compound & space group & case & functional & result \\
\hline
MgPt2 & P-62m & - & DFT-r2SCAN & phonon contribution to the basal-plane electrical resistivity at 300 K 7.190 μΩ-cm; c-axis ρ_e-ph at 300 K 11.50 μΩ-cm; electron-phonon coupling constant λ 0.221; electron mean free path at 300 K 14.04 nm \\
Hf2C & P-31m, #162 & - & PET-OMAD-S (machine-learned potential) & mean atomic volume 15.8 Å^3/atom \\
PdO2F & C222_1, #20 & - & DFT-r2SCAN & formation energy per atom -0.57 eV/atom \\
AuCu2Al & Pmmm, #47 & on the lattice of AuCu2Zn & HSE12s+SOC & theoretical E_gap 0.00 eV \\
MoIrZn & P4mm, #99 & - & r2SCAN+SOC & density of states within about 0.2 eV of the Fermi energy 0.383 states/eV per atom \\
WMoRuNi & P-1, #2 & - & DFT-HSE06 & theoretical E_gap 0.00 eV \\
TaNb3C2Sb2 & P3m1, #156 & - & DFT-PBEsol & c33 291.3 GPa; c44 121.5 GPa; ν (Hill average) 0.306; aggregate compressional wave velocity V_P 5.598 km/s; S-wave velocity of the polycrystalline material 2.958 km/s; Debye temperature from elastic constants 394.8 K \\
CdHgTe2 & P-4m2 & - & DFT-PBEsol & mean κ_lat (T = 300 K) 1.900 W/mK; κ_L (⊥ c, 300 K) 1.988 W/mK; orientation-averaged phonon thermal conductivity at 300 K for isotopically pure material 1.909 W/mK \\